First-principles data

Formula; Space group; Case; Functional; Remark; Isotropic ⁶⁹Ga hyperfine coupling a [MHz]; Axial ⁶⁹Ga hyperfine coupling b (A∥ = a + 2b) [MHz]
wurtzite gallium mononitride; P6₃mc; Sn(Ga)–Mn(Ga) center, charge 0, spin 5/2, about C1 symmetry, nucleus: Ga with 4 N at 1.90 to 1.98 Å, 3.23 Å from the atom with the most spin, the higher in isotropic coupling's size of 2 such; HSE06; the isotropic part lacks core polarization; 10.0; 0.60
zinc-blende GaP; F-43m; Cr on Ga's site, charge -2, spin 5/2, about Td symmetry, nucleus: Ga with 4 P at 2.36 to 2.37 Å, 5.44 Å from the atom with the most spin, mean of 6 alike; HSE06; the isotropic part lacks core polarization; 1.03; 0.10
beta-Ga2O3; C2/m; Ge on Ga's site next to Mg on Ga's site, charge +1, spin 1/2, on the Ga site with 4 O at a mean 1.84 Å and the Ga site with 6 O at a mean 2.00 Å, about C1 symmetry, nucleus: Ga with 4 O at 1.82 to 1.91 Å, 3.25 Å from the atom with the most spin; r2SCAN on HSE06 geometries; "the isotropic part lacks core polarization; in a test radical the isotropic part was over 25% off the all-electron value"; -43.0; 0.80
cubic gallium monoarsenide; -; O(As)–Ga(As) center, charge 0, spin 1/2, about C1 symmetry, nucleus: Ga with 3 As at 2.44 to 2.49 Å and 1 Ga at 2.50 Å, 2.5 Å from the atom with the most spin; r2SCAN on HSE06 geometries; "the isotropic part lacks core polarization; in a test radical the isotropic part was over 25% off the all-electron value"; 408; 58.0
B1 magnesium monoxide; -; V(Mg)–Ga(Mg) center, charge 0, spin 1/2, about Cs symmetry, nucleus: Ga with 6 O at 1.95 to 2.13 Å, part of the defect, 4.6 Å from the atom with the most spin; HSE06; "HSE06, which gave the structure, may spread the hole too far; the isotropic part lacks core polarization"; -2.33; 0.22
corundum (aluminum(III) oxide); -; Ga(Al)–C(Al) center, charge +2, spin 1/2, about C1 symmetry, nucleus: Ga with 5 O at 1.81 to 2.12 Å, part of the defect, 4.26 Å from the atom with the most spin; DD-PBE0 on HSE06 geometries; the isotropic part lacks core polarization; -1.13; 0.29